{"formula": "rhombohedral YAlO3", "sg": "R-3c, no. 167", "xc": "HSE", "theoretical VBM–CBM gap [eV]": 6.81}
{"formula": "tetragonal Ti4WCo3", "sg": "P4/mmm, no. 123", "xc": "r2SCAN+rVV10", "theoretical VBM–CBM gap [eV]": 0.00}